DFT results

ScZnKF6 (space group #74) by r2SCAN shifted to the HSE06 gap -> n (E ∥ a, λ = 589 nm) 1.42, refractive index at 589 nm for light polarized along b 1.40, index of refraction along c at a wavelength of 589 nm 1.41
MoK2CsS4 (space group #42) by r2SCAN+rVV10 shifted to the HSE06 gap -> n (E ∥ a, λ = 589 nm) 2.26, refractive index at 589 nm for light polarized along b 2.32, index of refraction along c at a wavelength of 589 nm 2.39